DFT results

Calculations on a Ga atom (neighbours O at 1.84, 1.86, 1.86, 1.94 and 2.10 Å; nearest metal Ga at 2.87 Å; 4.7 Å from the defect) at an O vacancy with one H 2.9 Å away (charge 0; as H on metal; the missing O was bonded to 3 Ga; the metals nearest to the vacant site are Ga at 1.4 Å, Ga at 1.8 Å, Ga at 2.6 Å, Ga at 3.4 Å and Ga at 3.5 Å) in amorphous Ga2O3 with HSE06 on r²SCAN geometries (remark: a learned potential made the glass; this form is never the stable one in HSE06) yield a net s spin on the atom (in its PAW sphere) of 0.003 electrons, a net p spin on the atom (in its PAW sphere) of 0.004 electrons and a net d spin on the atom (in its PAW sphere) of 0.001 electrons.
Calculations on an N dangling bond (backed by two Si) with added H near the interface of Si3N4 on the polar faces of GaN (depth 2.7 Å in a-Si3N4 from interface 1 with the Ga face (0001) of GaN) with HISS (remark: one site in one model; shallow levels aren't counted; a lower structure may be missing; a form with H as a separate proton is probably lower) yield a stable charge across the gap of GaN of 0.00 e.
Calculations on tetragonal (P42/nmc) ZrO2 co-doped with 6.25 at.% Ge and 6.25 at.% Ti (cation basis) (stress-free, Zr28Ge2Ti2O64 SQS supercell, one configuration) with DFT (LDA) (remark: not checked against measurements) yield a shortest edge of the pseudocubic cell of 5.000 Å, a middle edge of the pseudocubic cell of 5.022 Å and a longest edge of the pseudocubic cell of 5.105 Å.
With harmonic transition-state theory on rev-vdW-DF2, we obtain for CH2CO* dissociation to CHCO* + H* at the (111) surface of copper (remark: this method missed its lab check on barriers) a log10 of the forward rate constant in s⁻¹ (200 °C) of 4.2, a log10 of the forward rate constant in s⁻¹ (300 °C) of 5.7, a log10 of the forward rate constant in s⁻¹ (400 °C) of 6.8, a log10 of the backward rate constant in s⁻¹ (300 °C, per site at unit coverages) of 4.7 and a log10 of the reaction probability per collision from the gas (300 °C) of -6.9.